DFT results

With DFT-PBE, we obtain for ordered Mg0.5Zn0.5O (Pmc2_1) an electron band mass of 0.26 mₑ.

Calculations on CoNiGeSi (Pm) ((1+1) SL) with DFT-PBE yield a formation energy from the elements of -0.39 eV per atom.

With DFT-PBEsol, we obtain for KLaTiRuO6 (P4mm) (1 + 1 superlattice) a density of states N(E) averaged over approximately E_F ± 0.4 eV of 0.337 states/eV per atom.

Calculations on a sheet of GeGaSbTe4 (two layers, parallel, Te over Te) with DFT (LDA) (remark: doubtful) yield a work function Φ of 5.11 eV.

Calculations on Zr2Sn2S4SeTe3 (Pm) ((2+2) SL) with DFT-PBEsol yield a density of states N(E) averaged over approximately E_F ± 0.4 eV of 0.269 states/eV per atom.

Calculations on TaVNb2C2N2 (Pm) (2 + 2 superlattice) with DFT-PBEsol yield a density of states N(E) averaged over approximately E_F ± 0.4 eV of 0.558 states/eV per atom.

Calculations on ordered MgTe0.5Se0.5 (P4/nmm) ((2+2) SL) with SevenNet-l3i5 (machine-learned potential) yield a formation energy from the elements of -0.99 eV per atom.

Calculations on BiSb (P2/m) (1 + 1 superlattice) with DFT-PBE yield a mean atomic volume of 34.6 Å^3/atom.